Computed values

La3In5O12 in Ia-3d
functional: r²SCAN
formation energy: -2.5 eV per atom

CsAuTe in Pmma
functional: HSEsol
formation energy: -0.8 eV per atom

WTe5S4O30 in P-1
functional: r2SCAN+D4
volume: 12 Å³ per atom

WB2S4 in P3m1
functional: r2SCAN+rVV10
magnetic moment: 0.0 μB per atom